| Compound | Space group | System | Theory | Remark | ε(0) | expt. |
|---|---|---|---|---|---|---|
| tetragonal BAlN₂ | P4̄m2, tetragonal | - | DFT-PBEsol | - | 10.3 | - |
| W2SSe3 | Pmn21 | -0.75% biaxial strain in the (001) plane | PBE+D3(BJ) | - | 12.9 | - |
| orthorhombic LiSi₂N₃ | Cmc2₁, orthorhombic | +1.12% shear strain between [100] and [001] | DFT (LDA) | - | 8.6 | - |
| tetragonal ScInAl₂N₄ | I4̄, tetragonal | +2% biaxial strain in the (001) plane | DFT-PBE | - | 11.4 | - |
| rhombohedral ScInN₂ | R3̄m, rhombohedral | +1% biaxial strain in the (0001) plane | DFT-PBE | - | 52.2 | - |
| tetragonal Ti₂CO₂ | I4̄m2, tetragonal | on the lattice of Ge2CO2 | PBE+D3(BJ) | doubtful | 17.1 | - |
| rhombohedral scandium aluminate | R3m, rhombohedral | - | DFT-PBE | - | 15.7 | - |
| hexagonal diamond Si | P63/mmc | -2.25% biaxial strain in the (0001) plane | DFT-PBEsol | - | 13.5 | unstrained Si (Fd-3m): static permittivity 11.8 (298 K) |
| AgAlTe2 | I-42d | +1.6% biaxial strain in the (001) plane, other dimensions held | DFT-PBE | doubtful | 11.3 | - |
| orthorhombic GaAl₄P₅ | Imm2, orthorhombic | at 0.5 GPa | DFT-PBEsol | - | 10.9 | - |
| rhombohedral MgZn₄S₅ | R3m, rhombohedral | +3% biaxial strain in the (0001) plane | DFT-r2SCAN | - | 8.7 | - |
| K2GeF6 | P-3m1 | -0.75% uniaxial strain along [0001] | DFT-PBEsol | - | 7.3 | - |
| Sc3AlGaN5 | Imm2 | +1.5% biaxial strain in the (010) plane | DFT-r2SCAN | - | 76.3 | - |
| trigonal ScGaAlN₃ | P3m1, trigonal | - | DFT-PBEsol | - | 11.1 | - |
| MgZnO2 | P3m1 | -2.25% biaxial strain in the (0001) plane, other dimensions held | DFT-PBEsol | - | 7.0 | - |
| Ge3N4 | I-43d | - | DFT-PBEsol | - | 12.3 | Ge3N4 (phase not stated): static permittivity 6.5 (film) |